{"compound": "Rb2Ge5S11", "space_group": "P1", "method": "hybrid DFT (HSE06)", "calculated band gap [eV]": 2.92}
{"compound": "Ba2PdWO6", "space_group": "Fm-3m", "method": "DFT (r2SCAN)", "calculated band gap [eV]": 1.75}
{"compound": "ZnNi4Mn7F24", "space_group": "P312", "method": "r2SCAN+U", "calculated band gap [eV]": 3.33}
{"compound": "LuY2O4I", "space_group": "Cmc21", "method": "hybrid DFT (HSE06)", "calculated band gap [eV]": 5.51}